An O atom (bonded to 1 In, 1 Ga and 2 Zn; 3.68 Å from the defect) at an O vacancy holding one H (charge +1; as H on metal; the missing O was bonded to 2 In and 1 Zn; nearest metals In at 2.1 Å, In at 2.1 Å, Zn at 2.3 Å, Ga at 2.9 Å and Zn at 3.1 Å) in glassy InGaZnO4 was studied in LAK on r2SCAN geometries (remark: such values missed their lab check; a learned potential made the glass; the structure isn't a minimum in HSE06), where its NQCC C_Q for ¹⁷O equals -3.03 MHz.

Within HSE06-D3(BJ)//r2SCAN+rVV10, the reaction (O)2Al(OiPr)* + H2O → (O)2Al(OH)* + iPrOH (co-reactant's ligand exchange; following O-H* + AlMe2(OiPr) → O-AlMe(OiPr)* + CH4 and then O-H* + O-AlMe(OiPr)* → (O)2Al(OiPr)* + CH4; the grafted Al is bonded to one Al, two O and one OH of the surface) on hydroxylated alpha-Al2O3 (0001) surface with 15.3 bridging OH groups per square nanometre (surface supercell of 1.37 nm²) (remark: not checked against measurements) is found to have a binding energy before reaction (negative if bound) of -0.72 eV, an E(separated products) − E(separated reactants) of 0.20 eV, an energy change from separated reactants to products still adsorbed on the surface of -0.47 eV and a desorption energy of the gas-phase product of 0.67 eV.

an isolated neutral Al–Si atom pair (lowest state identified, atoms colliding head-on, vs. initial relative kinetic energy) was studied in scalar-relativistic r2SCAN (remark: not checked against measurements), where its distance of closest approach r0 at E = 1 eV equals 1.753 Å, its distance of closest approach r0 at E = 3 eV equals 1.645 Å, its distance of closest approach r0 at E = 10 eV equals 1.430 Å, its distance of closest approach r0 at E = 30 eV equals 1.139 Å, its distance of closest approach r0 at E = 100 eV equals 0.821 Å and its distance of closest approach r0 at E = 300 eV equals 0.599 Å.

Within PBE0-D3(BJ)//ωB97X-D3(BJ), the gas-phase dissociative ionization e⁻ + Ta(NtBu)(NH2) → Ta(NtBu)⁺ + NH2 + 2 e⁻ (remark: not checked against measurements; a ground state's spin is unsure) is found to have a thermochemical threshold at 0 K of 10.84 eV.

Within HISS, a Zr_Al center in AlN (spin-polarized, total moment 1 μB at charge state 0 and 2 μB at charge state -1) (remark: such barriers missed their lab check, and real ones can be far lower) is found to have a classical barrier to electron trapping by the defect in charge state 0, from configuration-coordinate curves of 0.00 eV and a Marcus barrier for electron capture in charge state 0 of 0.00 eV.

A surface Si atom (bonded to 4 O; 2.8 Å below the surface's top heavy atom; one of 4 alike) of α-cristobalite SiO2(101) slab with 4.9 Si-bound CH3 per nm² of surface was studied in HSE06 ΔSCF on r2SCAN+rVV10 geometries (remark: its lab check passed, but had no case like this), where its vacuum-referenced Si 2p3/2 core-level binding energy calibrated against one experimental peak equals 107.51 eV.

wurtzite Al0.75Sc0.25N containing 8.33 at.% boron relative to total cations (single-domain (0001) epitaxial film, -1% biaxial strain, alloy modeled by one Al32Sc12B4N48 SQS) was studied in r2SCAN+rVV10 (remark: not checked against measurements), where its C11 equals 313 GPa, its C12 equals 148 GPa, its C13 equals 126 GPa, its C33 equals 269 GPa and its C44 equals 95 GPa.

Within DD-PBE0, N on O's site in amorphous In-Zn oxide (In:Zn = 1:1) (at an O site originally bonded to Zn at 1.93 Å, Zn at 1.95 Å, In at 2.05 Å, Zn at 2.18 Å, Fermi level at the conduction band minimum, against ½N2 and ½O2) (remark: a learned potential made the glass; not checked against measurements, and a related check on crystals missed; a single hole may be bound too weakly; one site in one model) is found to have a charged-state formation energy (q = 0) of 4.84 eV.

The reaction O-H* + Hf(MeCp)2Me(OMe) → O-Hf(MeCp)2(OMe)* + CH4 (Hf(MeCp)2Me(OMe) = methoxo(methyl)bis(methylcyclopentadienyl)hafnium) at a full inhibitor layer of butanethiol (bound by BuSH + OH* → C4H9S* + H2O; 3.3 per nm²) on amorphous HfO2 with 6.7 OH/nm² (1.19 nm² surface unit cell, gas-phase pressure of 10 Pa) was studied in transition-state theory on HSE06-D3(BJ)//r2SCAN+rVV10 (remark: not checked against measurements; a surface atom is drawn up, over an unknown barrier; an unconfirmed saddle; one patch of a glass that a learned potential made; with estimated vibrations), where its log10 of the surface reaction rate constant relative to the adsorbed state, k in s⁻¹, T = 250 °C equals -15.1.

cyclo[CH2CH2CH2CH2CHCH]* ⟶ cyclo[CH2CH2CH2CHCHCH]* + H* on Mo5Si3(110) with Si termination was studied in harmonic transition-state theory on RPBE//rev-vdW-DF2, where its lg(k_fwd/s⁻¹) at 200 °C equals 3.6, its lg(k_fwd/s⁻¹) at 300 °C equals 5.2, its lg(k_fwd/s⁻¹) at 400 °C equals 6.3, its common logarithm of the rate constant of the back reaction in s⁻¹ per site, at 300 °C and unit coverages equals 8.4 and its log10 of the reactive sticking probability at 300 °C equals -10.4.

Within rev-vdW-DF2//r2SCAN+rVV10, an inhibitor layer of pyridine (bound by pyridine → C5H4N* + ½ H2) on Mo(110) (clean surface) (supercell area of 1.54 nm²) (remark: r2SCAN+rVV10 missed its lab check on layers' densities and losses) is found to have a full-layer coverage, until sites run out or further molecules gain over 2.0 eV less than the first of 4.6 molecules per nm².

An F atom (bonded to Al and Ru of the surface) of reacted WF6 (split into F4W (on Al and Ru) and 2 × F (on Al and Ru)) on clean RuAl(110) surface (surface coverage 1.00 nm⁻²) was studied in RPBE ΔSCF on r2SCAN+rVV10 geometries (remark: not checked against measurements; other products may be lower), where its BE(F 1s) + Φ(adsorbate-free surface) − BE(F 1s, F bonded to W in WF6 gas) equals -4.41 eV.

Within ωB97X-D3(BJ), gaseous MoO2(NH2)⁺ (singlet, cation of: amidodioxomolybdenum) is found to have a Mo–O interatomic distance (central atom to ligand) of 1.648 Å, a Mo–N distance of 1.880 Å, a bond angle ∠(N–Mo–O) of 108 ° and an O–Mo–O angle of 109 °.

Within optB88-vdW//rev-vdW-DF2, SiF2I2 on Co/Si-terminated CoSi(100) (remark: the same calculation in rev-vdW-DF2 missed its lab check on binding energies) is found to have a Gibbs free energy change on adsorption (harmonic) at 200 °C and 10 Pa of 0.04 eV, a Gibbs free energy change on adsorption (harmonic) at 300 °C and 10 Pa of 0.30 eV and a Gibbs free energy change on adsorption (harmonic) at 400 °C and 10 Pa of 0.56 eV.

Si(CH3)(OC(CH3)(CHC(CH3)(O)))* → SiOC(CH3)(CHC(CH3)(O))* + CH3* on Ir(111) was studied in optB88-vdW//rev-vdW-DF2 (remark: the same calculation in rev-vdW-DF2 missed its lab check), where its barrier height from the adsorbed reactant to the transition state equals 1.12 eV.

Within PBE0-D3(BJ)/SMD//B3LYP-D4, the aqueous cleavage of the Ga-N bond of [Ga(OH)3-NH2]⁻ (a cluster model of GaN in an alkali) by water (3 further explicit waters, in pure water, hydrolysis) (remark: this method missed its lab check; the change with temperature is unreliable; the metal has fewer neighbors than in many solids, so may react far more easily than its film; the metal may hold too few waters; ωB97M-V's barriers on metals are below measured ones) is found to have a log10 k (Eyring, per bond, k in s⁻¹, 80 °C, pure water) of 12.4 and a log10 k (Eyring, per bond, k in s⁻¹, 160 °C, pure water) of 12.7.